Crystal; Space group; System; Theory; Remark; Result
Sc2ZnPb; #123; +3% uniaxial strain along [100]; PET-OMat-S (machine-learned potential); -; cell volume per atom 21.7 Å3/atom
beta-LaSc3B4O12; #155; -1% uniaxial strain along [1-100]; DFT (PBEsol); doubtful; electron effective mass m* 7.68 m₀
MnFePd3Ni3; #25; +1.6% uniaxial strain along [001]; DFT (PBEsol); -; total magnetic moment per atom 1.20 μB/atom
tetragonal SrZrO3; #140; +1.6% uniaxial strain along [001], other dimensions held; DFT (PBE); -; "E(ε) − E(0) 3.312 meV/atom; uniaxial stress (tension positive) 4.882 GPa"